{"formula": "SrPt₃Zn₂", "sg": "P6/mmm", "xc": "DFT (r2SCAN)", "ρ [g/cc]": 12.27, "energy above the convex hull of competing phases [meV per atom]": -45, "crystal binding energy relative to isolated atoms [eV per atom]": 4.46, "DOS at E_F [per eV per atom]": 0.33}
{"formula": "Y₁₁Al₂₀MoO₄₈", "sg": "F222", "xc": "DFT (r2SCAN)", "ρ [g/cc]": 4.58, "crystal binding energy relative to isolated atoms [eV per atom]": 6.72}
{"formula": "Zr₂₇Ti₂₆MoC₅₄", "sg": "P-1", "xc": "DFT (r2SCAN)", "ρ [g/cc]": 5.90, "energy above the convex hull of competing phases [meV per atom]": 64, "crystal binding energy relative to isolated atoms [eV per atom]": 7.32, "DOS at E_F [per eV per atom]": 0.15}
{"formula": "HoMo₆Se₈", "sg": "R-3", "xc": "DFT (r2SCAN)", "ρ [g/cc]": 7.42, "energy above the convex hull of competing phases [meV per atom]": 18, "DOS at E_F [per eV per atom]": 0.50}
{"formula": "NaBa16Cu31O32", "sg": "C2/m", "xc": "DFT (r2SCAN)", "ρ [g/cc]": 5.90, "energy above the convex hull of competing phases [meV per atom]": 7, "crystal binding energy relative to isolated atoms [eV per atom]": 4.57}
{"formula": "As₁₆S₁₇", "sg": "P1", "xc": "r2SCAN+rVV10", "ρ [g/cc]": 3.38, "energy above the convex hull of competing phases [meV per atom]": 27, "crystal binding energy relative to isolated atoms [eV per atom]": 3.21}
{"formula": "wurtzite InP", "sg": "P63mc", "xc": "DFT (r2SCAN)", "ρ [g/cc]": 4.70, "energy above the convex hull of competing phases [meV per atom]": -277, "crystal binding energy relative to isolated atoms [eV per atom]": 3.27, "measured": "InP (F-43m): density 4.787 g/cm³ (300 K); InP (sphalerite, F-43m): cohesive energy 157.4 kcal/mol (heat of atomization from formation and evaporation heats)"}
{"formula": "CsCl-type CoBe", "xc": "DFT (r2SCAN)", "ρ [g/cc]": 6.62, "crystal binding energy relative to isolated atoms [eV per atom]": 4.44, "DOS at E_F [per eV per atom]": 0.848, "measured": "density 6.307 g/cm³ (X-ray density)"}
{"formula": "SrWN₃", "sg": "P1", "xc": "DFT (r2SCAN)", "ρ [g/cc]": 7.25, "energy above the convex hull of competing phases [meV per atom]": 53, "crystal binding energy relative to isolated atoms [eV per atom]": 5.64}
{"formula": "Y₄HfN₄", "sg": "R-3m", "xc": "DFT (r2SCAN)", "ρ [g/cc]": 6.91, "crystal binding energy relative to isolated atoms [eV per atom]": 6.37, "DOS at E_F [per eV per atom]": 0.31}
{"formula": "orthorhombic barium germanate", "xc": "DFT (r2SCAN)", "ρ [g/cc]": 5.02, "energy above the convex hull of competing phases [meV per atom]": 15, "crystal binding energy relative to isolated atoms [eV per atom]": 5.37, "measured": "BaGeO3 (hexagonal): density 4.73 g/cm³"}
{"formula": "orthorhombic platinum silicide", "sg": "Pnma", "xc": "DFT (r2SCAN)", "ρ [g/cc]": 12.29, "energy above the convex hull of competing phases [meV per atom]": -33, "crystal binding energy relative to isolated atoms [eV per atom]": 5.85, "DOS at E_F [per eV per atom]": 0.22, "measured": "density 12.4 g/cm³ (MnP type)"}
{"formula": "MnRu3", "sg": "P63/mmc", "xc": "OFR2", "ρ [g/cc]": 11.50, "DOS at E_F [per eV per atom]": 1.05}
{"formula": "beta-NaFeO2-type lithium thiogallate", "xc": "DFT (r2SCAN)", "ρ [g/cc]": 2.91, "energy above the convex hull of competing phases [meV per atom]": -103, "crystal binding energy relative to isolated atoms [eV per atom]": 3.77, "measured": "density 2.94 g/cm³ (calculated X-ray density)"}
{"formula": "Pd6Zn3In", "sg": "P21/m", "xc": "DFT (r2SCAN)", "ρ [g/cc]": 10.64, "energy above the convex hull of competing phases [meV per atom]": 24, "crystal binding energy relative to isolated atoms [eV per atom]": 3.69, "DOS at E_F [per eV per atom]": 0.28}
{"formula": "Ca₁₆Zr₁₅SnO₄₈", "sg": "P-1", "xc": "r2SCAN0", "ρ [g/cc]": 4.74, "energy above the convex hull of competing phases [meV per atom]": 0}
{"formula": "CaCd2ZnTe4", "sg": "I-4", "xc": "r2SCAN+rVV10", "ρ [g/cc]": 4.99, "energy above the convex hull of competing phases [meV per atom]": 121, "crystal binding energy relative to isolated atoms [eV per atom]": 2.82}
{"formula": "Rb2CuF5", "sg": "P4/mmm", "xc": "DFT (r2SCAN)", "ρ [g/cc]": 3.74, "energy above the convex hull of competing phases [meV per atom]": -25, "crystal binding energy relative to isolated atoms [eV per atom]": 3.67}
{"formula": "Ag₃Au₄", "sg": "Immm", "xc": "r2SCAN+rVV10", "ρ [g/cc]": 15.45, "energy above the convex hull of competing phases [meV per atom]": 2, "crystal binding energy relative to isolated atoms [eV per atom]": 3.61, "DOS at E_F [per eV per atom]": 0.24}
{"formula": "NaCuS₂", "sg": "P2₁/c", "xc": "r2SCAN+rVV10", "ρ [g/cc]": 3.18, "energy above the convex hull of competing phases [meV per atom]": 100, "crystal binding energy relative to isolated atoms [eV per atom]": 3.42}
{"formula": "Tm₂SnTe", "sg": "I4₁/amd", "xc": "DFT (r2SCAN)", "ρ [g/cc]": 8.46, "energy above the convex hull of competing phases [meV per atom]": -6, "DOS at E_F [per eV per atom]": 0.14}
{"formula": "Ba₃Bi₅", "sg": "Fdd2", "xc": "r2SCAN+rVV10", "ρ [g/cc]": 7.82, "energy above the convex hull of competing phases [meV per atom]": 2, "crystal binding energy relative to isolated atoms [eV per atom]": 3.33, "DOS at E_F [per eV per atom]": 0.38}
{"formula": "zircon-type dysprosium arsenate", "xc": "DFT (r2SCAN)", "ρ [g/cc]": 6.38, "energy above the convex hull of competing phases [meV per atom]": -237}
{"formula": "Tb4Pt3Cu", "sg": "Pm", "xc": "DFT (r2SCAN)", "ρ [g/cc]": 12.13, "energy above the convex hull of competing phases [meV per atom]": -3, "DOS at E_F [per eV per atom]": 0.56}